DFT results

monoclinic HfO2, point defect V_O, O site type: 3 × Hf at mean 2.08 Å, spin polarization 1 μB at q = +1 and 0 μB at q = 0, metastable minimum used for q = 0; HISS (remark: such barriers missed their lab check, and real ones can be far lower); classical capture barrier from the configuration-coordinate curves (electron capture at charge +1): 0.16 eV; Marcus capture barrier (electron capture at charge +1): 0.11 eV